crystal; symmetry; method; remark; electron effective mass [electron masses]
rhombohedral Hf3PtS7Te; R3m, #160; PBEsol; doubtful: the gap is so narrow that the bands may be inverted; 0.53